rev-vdW-DF2 predicts that SbB7N8 (Cmm2) has an E_form of -0.63 eV atom⁻¹.

PBE predicts that NaLaRu2O6 (I-42m) has a lattice parameter a of 5.473 angstrom, a lattice parameter c of 7.977 angstrom, a D_calc of 6.395 g/cm3, a mean distance to the closest neighbouring atom of 2.088 angstrom, a shortest O–neighbor distance in the first coordination shell of 1.989 angstrom and a longest O bond length in the first coordination shell of 1.994 angstrom.

PBE predicts that spinel hafnium(IV) nitride has a D_calc of 10.42 g/cm3, a mean distance to the closest neighbouring atom of 2.126 angstrom, a lattice parameter a of 9.102 angstrom and a mean distance between the Hf site and its first-shell neighbors of 2.178 angstrom. Measurements on Hf3N4 (cubic (c-Hf3N4), I-43d) find a density of 13.06 g/cm³.

PBE gives Cs3La3Si2I4 (Cc) an E_form of -0.94 eV atom⁻¹.

PBE gives PdPtSbBi (P3m1) a lattice parameter a of 4.273 angstrom, a lattice parameter c of 5.664 angstrom, a D_calc of 11.72 g/cm3 and a mean distance to the closest neighbouring atom of 2.793 angstrom.

RPBE gives LiGa2 (Fm-3m) (on the lattice of AuGa2) a calculated band gap of 0.00 eV.

r²SCAN+rVV10 gives FeBi2SnO6 (Cm) (remark: not the ground state) a D(E) averaged from about 0.2 eV below to about 0.2 eV above EF of 0.124 states/eV per atom, a spin polarization around the Fermi energy of -67.45 % and a largest on-site spin moment of 3.378 Bohr magnetons.

PET-OMat-S (machine-learned potential) gives Fe2Co3Ag3 (P4mm) an elastic stiffness coefficient c44 of 63.87 GPa, a Hill-averaged Poisson ratio of 0.343, a vL (polycrystal) of 4.422 km s⁻¹, a speed of sound (shear waves, polycrystal) of 2.163 km s⁻¹ and an elastic Debye temperature θD of 300.7 K.